{"compound": "ordered Cd₀.₅Zn₀.₅S", "space_group": "P3m1, no. 156", "system": "tellurium-on-sulfur substitution (next to 1 Cd and 3 Zn), 1 in 18", "method": "r²SCAN", "substitution energy [eV]": 0.71}
{"compound": "zinc-blende InP", "space_group": "F-43m", "system": "Ga substituting for In, 1 in 16", "method": "PET-OMAD-S (machine-learned potential)", "substitution energy [eV]": -0.28}
{"compound": "W3MoS6Se2", "space_group": "Pm", "system": "Br substituting for S (site 5 of 6), 1 in 12", "method": "PET-OMat-S+D3(BJ) (machine-learned potential)", "substitution energy [eV]": 1.10}
{"compound": "Bi₃SbSe₃Te₃", "system": "titanium-on-bismuth substitution (site 1 of 3) in a sheet, 1 in 6", "method": "GGA-PBEsol", "substitution energy [eV]": -1.13}
{"compound": "MoSnS₄", "space_group": "P6̄m2, no. 187", "system": "antimony-on-tin substitution, 1 in 4", "method": "GGA-PBE", "remark": "doubtful: it includes the strain energy of another functional's geometry", "substitution energy [eV]": 0.80}
{"compound": "Cu₂InGaO₄", "space_group": "P3̄m1, no. 164", "system": "magnesium-on-gallium substitution, 1 in 4", "method": "DFT-LDA", "remark": "doubtful: it includes the strain energy of another functional's geometry", "substitution energy [eV]": -1.15}
{"compound": "CeCo₂Si₂", "space_group": "I4/mmm, no. 139", "system": "lanthanum-on-cerium substitution, 1 in 5", "method": "GGA-PBE", "remark": "doubtful: it includes the strain energy of another functional's geometry", "substitution energy [eV]": 0.25}
{"compound": "In₂GaSbAs₂", "space_group": "P3m1, no. 156", "system": "germanium-on-arsenic substitution (next to 3 Ga and 1 In), 1 in 8", "method": "GGA-PBEsol", "substitution energy [eV]": 0.50}
{"compound": "CuIn₂Al₃O₈", "space_group": "P1, no. 1", "system": "mercury-on-indium substitution (site 2 of 2), 1 in 4", "method": "r²SCAN", "remark": "doubtful: it includes the strain energy of another functional's geometry", "substitution energy [eV]": 2.83}
{"compound": "K₂HgO₂", "space_group": "I4/mmm, no. 139", "system": "antimony-on-mercury substitution, 1 in 5", "method": "GGA-PBEsol", "remark": "doubtful", "substitution energy [eV]": -0.58}
{"compound": "TaNb2C3", "space_group": "P-3m1", "system": "Pb substituting for Nb, 1 in 8", "method": "GGA-PBE", "substitution energy [eV]": 7.74}
{"compound": "Hf₃ZrSe₅Te₃", "space_group": "Pm, no. 6", "system": "iodine-on-selenium substitution (site 2 of 5), 1 in 10", "method": "TPSS", "remark": "doubtful: it includes the strain energy of another functional's geometry", "substitution energy [eV]": 0.59}
{"compound": "ordered Mg₀.₅Hg₀.₅Se", "space_group": "R3m, no. 160", "system": "tellurium-on-selenium substitution (next to 1 Hg and 3 Mg), 1 in 14", "method": "r²SCAN", "substitution energy [eV]": 0.65}
{"compound": "Si2CGe", "space_group": "P-4m2", "system": "Bi substituting for Ge, 1 in 8", "method": "DFT-LDA", "remark": "doubtful: it includes the strain energy of another functional's geometry", "substitution energy [eV]": 2.16}
{"compound": "Li4GeO4", "space_group": "Cmcm", "system": "Al substituting for Ge, 1 in 4", "method": "GGA-PBEsol", "substitution energy [eV]": -0.27}
{"compound": "ordered Ge₀.₄Si₀.₆", "space_group": "P1̄, no. 2", "system": "antimony-on-silicon substitution (next to 3 Ge and 1 Si), 1 in 18", "method": "GGA-PBE", "remark": "doubtful: it includes the strain energy of another functional's geometry", "substitution energy [eV]": 1.00}